Simulation summary

With HSEsol, we obtain for Ge incorporated on the Cr sublattice in L12 CrPt₃ (No. 221) (1-in-8 replacement) (remark: doubtful: the cells may be in different spin or electronic states, so their differences needn't come from the stated change) a density of states within about 0.4 eV of the Fermi level of 0.739 states/eV per atom, a spin polarisation near the Fermi level of 33.60 % and a net spin moment of the cell of 23.38 μB.
Calculations on a neutral missing Sn atom in AgSn₂ (No. 139) (27 atoms per supercell) with DFT (r2SCAN) yield a density of states within about 0.4 eV of the Fermi level of 0.390 states/eV per atom.